Task: estimate the transition-state theory on r2SCAN+rVV10 (no better than guessing on published processes) result for the initial uptake of tricarbonyl(trimethylenemethane)ruthenium after the inhibitor acetic acid (100 Pa; a full layer wherever it stays) on bare Ru(0001) surface versus a methylated amorphous SiO<sub>2</sub> surface used to model SiOCH, with 2.8 Si-CH<sub>3</sub> and 1.4 OH per nm² (precursor at 10 Pa) (remark: this method missed its lab check on sticking probabilities; first steps on ideal surfaces, not a film's selectivity; one patch of a glass that a learned potential made; the slab may have a lower form; this approach missed its lab check on selectivity; uptake on Ru(0001) is rough; uptake on SiOCH may be too high).
Answer: log10(R_Ru(0001)/R_SiOCH) for uptake at 150 °C -9.0, log10(R_Ru(0001)/R_SiOCH) for uptake at 250 °C -7.4 and log10(R_Ru(0001)/R_SiOCH) for uptake at 350 °C -6.3